* cyclic adsorbate cyclo[CH2CH2CH2CH2CHCH] on a Ru(0001) slab: optB88-vdW//rev-vdW-DF2 (remark: the same calculation in rev-vdW-DF2 missed its lab check on binding energies) harmonic free energy of adsorption at 10 Pa (200 °C) -0.13 eV, harmonic free energy of adsorption at 10 Pa (300 °C) 0.14 eV, harmonic free energy of adsorption at 10 Pa (400 °C) 0.41 eV